Computed values

monoclinic Cd5S3Te2 (Cm), bromine replacing tellurium, 1 out of 6
functional: DFT (PBEsol)
energy of substitution: 0.04 eV

CoNi2Cu2Al5 (P4mm), In substituting for Al (next to 6 Al, 4 Co and 4 Cu), 1 in 20
functional: MACE-MPA-0 (machine-learned potential)
energy of substitution: 1.58 eV

Ti2Ta (P21/m), Hf substituting for Ti (site 1 of 8), 1 in 32
functional: MACE-MPA-0 (machine-learned potential)
energy of substitution: 0.19 eV

orthorhombic Ag2CoCu (Pmm2), iron replacing copper, 1 out of 8
functional: DFT (PBEsol)
energy of substitution: 0.12 eV